Computed values

The divacancy in diamond cubic Si (charge +1, spin 1/2, about C2h symmetry, nucleus: Si with 4 Si at 2.34 to 2.38 Å, 3.86 Å from the atom with the most spin, mean of 4 alike) was studied in DD-PBE0 on HSE06 geometries (remark: the ground state is unsure; not the lowest state that a search found), where its Voronoi atomic spin population ρ equals 0.016 electrons.
Within HSE06 hybrid DFT, C on N's site next to a vacancy of N in beta-Si3N4 [P63/m] (charge +1, spin 1/2, on the N site with 3 Si at a mean 1.74 Å and the N site with 3 Si at a mean 1.74 Å, about C1 symmetry, nucleus: Si with 3 N at 1.73 to 1.75 Å and 1 C at 1.85 Å, 1.85 Å from the atom with the most spin) (remark: this charge is never the stable one) is found to have a Voronoi atomic spin population ρ of 0.013 electrons, a net s-electron spin within the atom's projector augmented-wave sphere of -0.004 electrons, a net p-electron spin within the atom's projector augmented-wave sphere of -0.006 electrons and a d-projected spin magnetization within the atom's PAW sphere of 0.008 electrons.
Iron on the titanium site in rutile TiO₂ (charge +1, spin 3/2, about C2v symmetry, nucleus: Fe with 6 O at 1.77 to 2.04 Å, part of the defect and with the most spin) was studied in r2SCAN on HSE06 geometries (remark: this charge is never the stable one; the ground state is unsure), where its Voronoi atomic spin population ρ equals 2.487 electrons.
Within HSE06 hybrid DFT, C on O's site in monoclinic HfO2 [P21/c] (charge +3, spin 1/2, on the O site with 3 Hf at a mean 2.08 Å, about C1 symmetry, nucleus: Hf with 6 O at 2.06 to 2.19 Å and 1 C at 2.31 Å, 2.31 Å from the atom with the most spin) is found to have a Voronoi atomic spin population ρ of 0.092 electrons, a net s-electron spin within the atom's projector augmented-wave sphere of 0.001 electrons, a net p-electron spin within the atom's projector augmented-wave sphere of 0.006 electrons and a d-projected spin magnetization within the atom's PAW sphere of 0.077 electrons.
Technetium on the silicon site in α-quartz SiO₂ (charge +2, spin 1/2, about C2 symmetry, nucleus: Si with 4 O at 1.60 to 1.64 Å, 4.39 Å from the atom with the most spin, mean of 2 alike) was studied in PBEsol on HSE06 geometries, where its Voronoi atomic spin population ρ equals 0.000 electrons.
Within PBEsol on HSE06 geometries, a vacancy of Si next to interstitial O in 4H-SiC [P63mc] (4H polytype, charge +1, spin 1/2, on the hexagonal site of Si, about Cs symmetry, nucleus: Si with 4 C at 1.88 to 1.89 Å, 4.59 Å from the atom with the most spin) (remark: a lower, rearranged state exists) is found to have a Voronoi atomic spin population ρ of 0.007 electrons.
A native germanium interstitial in zinc-blende Si₀.₅Ge₀.₅ (an ordered alloy, charge +1, spin 1/2, about Cs symmetry, nucleus: Si with 4 Ge at 2.40 to 2.51 Å and 1 Si at 2.44 Å, 2.44 Å from the atom with the most spin, mean of 2 alike) was studied in DD-PBE0 on HSE06 geometries (remark: this charge is never the stable one), where its Voronoi atomic spin population ρ equals 0.036 electrons.
Os on Ga's site in InGaZnO4 [P2/m] (Ga and Zn ordered in rows, charge +2, spin 1/2, about Cs symmetry, nucleus: In with 6 O at 2.13 to 2.26 Å, 3.68 Å from the atom with the most spin, mean of 2 alike) was studied in r2SCAN on HSE06 geometries, where its Voronoi atomic spin population ρ equals 0.003 electrons.
Within r2SCAN on HSE06 geometries, lanthanum on the zirconium site in monoclinic ZrO₂ (charge +2, spin 3/2, about C1 symmetry, nucleus: O with 3 Zr at 2.14 to 2.20 Å, 1 La at 2.38 Å and 1 O at 2.39 Å, 2.39 Å from the atom with the most spin) (remark: a lower, rearranged state exists) is found to have a Voronoi atomic spin population ρ of 0.074 electrons.